At the LDA level, TaK₂SbO₆ (P4/mmm, No. 123) (remark: doubtful: it includes the strain energy of another functional's geometry) shows an E_f of -2.5 eV atom⁻¹.
According to PBEsol, tetragonal WO₃ (P4/nmm, No. 129) (remark: doubtful: it includes the strain energy of another functional's geometry) has an E_f of -2.2 eV atom⁻¹. Experimentally, WO3 (monoclinic, P21/c) has a formation enthalpy of -842.7 kJ/mol (298 K).
According to AM05, LaSr (P-6m2, No. 187) has an E_f of 0.1 eV atom⁻¹.
According to MS2, H₄MnO₂BrCl (Cm, No. 8) (remark: doubtful: it includes the strain energy of another functional's geometry) has an E_f of -1.1 eV atom⁻¹.
According to rev-vdW-DF2, In₂Zr₃Sr₃C₂ (P-4m2, No. 115) has an E_f of -0.1 eV atom⁻¹.
According to PBEsol, NbTa₂K₃S₉ (P4/mmm, No. 123) has an E_f of -1.0 eV atom⁻¹.
According to PBE, Sn₂Mn₂Y₃ (Pbcm, No. 57) has an E_f of -0.3 eV atom⁻¹.
According to WC, GaIn₂Sb₃ (Imm2, No. 44) (remark: doubtful: it includes the strain energy of another functional's geometry) has an E_f of -0.1 eV atom⁻¹.